formula, symmetry, system, theory, result
LiPrSb, P4/nmm, (112) surface, r2SCAN, E_surf 0.8 J/m²
CuAu-ordered CuInS2, P-4m2, -, r2SCAN, "mean linear thermal expansion coefficient at room temperature within the full quasi-harmonic approximation (r2SCAN) 9.4 10⁻⁶/K; absolute ratio of negative- to positive-Grüneisen mode contributions to thermal expansion at room temperature, calculated with r²SCAN 10 %"